DFT results

tetragonal Cu16InB15S32 in P-4, (110) face | DFT (r2SCAN) | E_surf 0.34 J m-2
tetragonal V5B2HS in I4/mcm, (001) face | DFT (r2SCAN) | E_surf 1.84 J m-2
tetragonal copper indium telluride in I-42d, (102) face | r2SCAN+rVV10 | E_surf 0.51 J m-2
tetragonal NbZnGaAl in I-4m2, (114) face | DFT (r2SCAN) | E_surf 1.84 J m-2
Pd7PtIn2Al2 in Pm, (013) surface | r2SCAN+rVV10 | E_surf 1.69 J m-2
cristobalite-type BPO4 in I-4, (112) surface | DFT (r2SCAN) | E_surf 0.92 J m-2
rocksaline MgMoN2, (10-14) face | DFT (r2SCAN) | E_surf 2.86 J m-2
cubic NaSbSe2 in Fd-3m, (100) face | r2SCAN+rVV10 | E_surf 0.28 J m-2